Computed values

Formula & Case & Theory & Remark & Bader charge on O in the core-hole state, including the charge of the hole [e] & Increase in the adsorbate's Bader electron population with the core hole (an overestimate of the charge transfer) \\
\hline
hydroxylated α-cristobalite SiO$_{2}$(101) (single silanols, 4.9 OH/nm²) & O atom (in C4H10O2Sb; bonded to C and Sb) of the adsorbed product of the step O-H* + Sb(OEt)3 → O-Sb(OEt)2* + EtOH, coverage 0.61 per nm² & r2SCAN on r2SCAN+rVV10 geometries & the product may have lower forms; less sure, as electrons probably drifted into a level that the hole pulls down & -0.70 & 0.13 \\